Compound	System	Method	Density of states within about 0.4 eV of the Fermi level [states/eV per atom]
niobium disulfide	sheet	r2SCAN	0.513